Calculated properties

Crystal; System; Functional; Remark; Result
hydroxylated monoclinic HfO2(-111), with 2.3 terminal OH and 2.3 bridging OH per nm²; "O atom (in C4H11O3Si; bonded to H and Si) of the adsorbed product of the step O-Si(OEt)3* + H2O → O-Si(OH)(OEt)2* + EtOH (earlier: Si(OEt)4 binds at O-H and loses OEt as EtOH), coverage 0.76 per nm²"; r2SCAN+rVV10; the product may have lower forms; "internuclear distance of the oxygen-hydrogen bond 0.96 Å; internuclear distance of the oxygen-silicon bond 1.68 Å; vertical distance above the highest heavy atom of the adsorbate-free surface 2.1 Å"
α-cristobalite SiO2(101) surface with 4.9 single silanol groups per nm²; "surface O atom (bonded to H and Si, and to Ta of the adsorbate; donating an H bond to O; level with the adsorbate-free surface's top heavy atom) beside intact adsorbed Ta(OMe)5, adsorbed at an areal density of 0.61/nm²"; r2SCAN+rVV10; -; "internuclear distance of the oxygen-hydrogen bond 0.97 Å; internuclear distance of the oxygen-silicon bond 1.65 Å; r(O_surf–Ta_ads) 2.34 Å; length of the hydrogen bond donated to oxygen, measured between H and the acceptor 2.24 Å"